Calculated properties

Q: What does r²SCAN give for tetragonal Al4PtPd (P4/mmm, tetragonal)?
A: The B0 is 130 GPa.

Q: What does r2SCAN+U give for hexagonal ordered K0.5Na0.5MoO2 (P6_3/mmc, hexagonal)?
A: The B0 is 109 GPa.

Task: estimate the r²SCAN result for trigonal Fe4SrO7 (P312, trigonal).
Answer: B0 129 GPa

Task: estimate the r²SCAN result for trigonal MgNa3P (P-3m1, trigonal).
Answer: B0 13 GPa

Q: What does r²SCAN give for monoclinic La2CaC6 (P2_1/c, monoclinic)?
A: The B0 is 86 GPa.

Q: What does r2SCAN+U give for trigonal CuO (cupric oxide) (P3_221, trigonal)?
A: The B0 is 156 GPa.

Task: estimate the r²SCAN result for monoclinic Mo2NbY5O16 (P2/c, monoclinic).
Answer: B0 124 GPa

Q: What does r²SCAN give for orthorhombic PdOsZrHfSb2 (Pmm2, orthorhombic)?
A: The B0 is 147 GPa.

Task: estimate the r²SCAN result for orthorhombic Zn2CdTeIBr3 (Imm2, orthorhombic).
Answer: B0 12 GPa

Task: estimate the r2SCAN+U result for orthorhombic VOsO4 (Cmmm, orthorhombic).
Answer: B0 246 GPa

Task: estimate the r²SCAN result for hexagonal BeZrB (P-6m2, hexagonal).
Answer: B0 177 GPa

Q: What does r²SCAN give for trigonal ordered Mg0.8Cd0.2Se0.1S0.9 (P3m1, trigonal)?
A: The B0 is 58 GPa.

Task: estimate the r2SCAN+U+rVV10 result for cubic Ni6GeO8 (Fm-3m, cubic).
Answer: B0 192 GPa

Task: estimate the r²SCAN result for cubic InTlCa2 (Fm-3m, cubic).
Answer: B0 37 GPa

Q: What does GGA-PBEsol give for rhombohedral Ga2Pt3 (R-3c, rhombohedral)?
A: The B0 is 180 GPa.

Q: What does r2SCAN+rVV10 give for Li3ScMo2Ir6 (P-3m1)?
A: The B0 is 222 GPa.